First-principles data

Hf4MnRh3 in P4/mmm, Ni substituting for Rh (next to 8 Hf and 6 Rh), 1 in 12 by PBEsol -> electronic DOS in a window of about ±0.4 eV centered on the Fermi energy 0.711 states/eV per atom
trigonal Ge2Bi2Te5, neutral point defect V_{Te} (next to 3 Ge), 36-atom simulation cell, with respect to the elemental phases by rVV10 -> formation enthalpy 2.0 eV
BaMnPF in P4/nmm, (100) surface, 3.9 Å film by r2SCAN -> surface energy γ 0.7 J/m2
Co3Ag2Cu3 in No. 156 by MACE-MPA-0 (machine-learned potential) -> elastic stiffness constant C44 30.80 GPa, Voigt-Reuss-Hill Poisson ratio ν_VRH 0.343
NpO2F2 in No. 166, freestanding sheet, 2-layer-thick film by rVV10 -> ionization potential (IP) 7.4 eV
(110)-oriented Ti2W surface in No. 139, t_film = 11.3 Å by r²SCAN+SOC -> surface energy γ 2.3 J/m2
BaIr in P63/mmc, (11-20) surface, 10.9 Å film by r²SCAN+SOC -> electronic DOS in a window of about ±0.2 eV centered on the Fermi energy 1.127 states/eV per atom
GeO2, thin (001)-oriented layer, with a thickness of about 10 Å by PBEsol -> ionization potential (IP) 7.6 eV
Mg4Y5Zn in No. 123 by PBEsol -> bulk modulus K 47 GPa
Ir4Sb4Se3S in No. 146 by revTPSS (remark: doubtful: it includes the strain energy of another functional's geometry) -> alloy formation enthalpy from the P213 parent compounds IrSbSe and IrSbS 7.875 meV/atom
BaPb3O4 in No. 6 by SevenNet-l3i5+D3(BJ) (machine-learned potential) -> formation enthalpy -1.5 eV atom⁻¹
BaAlGeF in No. 129, neutral point defect V_{F}, 32-atom simulation cell, with respect to the elemental phases by SevenNet-0 (machine-learned potential) -> formation enthalpy 5.3 eV
As2O3 in No. 5, freestanding sheet, 4-layer-thick film by rev-vdW-DF2 -> CBM depth below vacuum 2.4 eV
Gd3BiO7 in No. 63, neutral point defect V_{O} (site 1 of 4), 44-atom supercell by HSE06 -> theoretical widest band gap in the vicinity of the Fermi level 1.674 eV, theoretical gap between the highest occupied and lowest unoccupied levels 1.674 eV, total spin magnetic moment of the cell 84 μ_B, largest atomic spin magnetic moment 6.937 μ_B
ZrCoZn in No. 189 by HSE06 (remark: doubtful: it includes the strain energy of another functional's geometry) -> formation enthalpy -0.1 eV atom⁻¹
(110)-oriented fluorite-type RaF2 surface, t_film = 6.7 Å by r²SCAN+D4+SOC -> surface energy γ 0.5 J/m2
CsK2HSe2O8 in No. 8 by AM05 (remark: doubtful) -> hole effective mass (harmonic mean over directions) 5.299 m_e
ScZrIn in No. 107 by r2SCAN -> electronic DOS in a window of about ±0.2 eV centered on the Fermi energy 0.659 states/eV per atom, mean Fermi velocity ⟨v_F⟩ 3.624 10⁵ m/s
SrZnBiF in No. 129 by HSE06 -> volume per atom 23 Å3/atom
Ba3SeO6 in No. 148, neutral point defect V_{O}, 30-atom simulation cell, with respect to the elemental phases by HSE06 (remark: doubtful: it includes the strain energy of another functional's geometry) -> formation enthalpy 3.0 eV
KNa2Cu3P2 in No. 166, point defect Pd_{Cu}, 1 out of 12 by HSE06 (remark: doubtful: it includes the strain energy of another functional's geometry) -> substitution energy E_sub 0.1 eV
Sc2CF2 in P-3m1, sheet, 4 layers by rVV10 -> ionization potential (IP) 5.1 eV
YTaGe in No. 129, point defect Sb_{Ge}, 1 out of 8 by OFR2 -> electronic DOS in a window of about ±0.4 eV centered on the Fermi energy 0.730 states/eV per atom
YRhAuAg in No. 47, point defect Pt_{Au}, 1 out of 8 by r2SCAN (remark: doubtful) -> electronic DOS in a window of about ±0.4 eV centered on the Fermi energy 0.139 states/eV per atom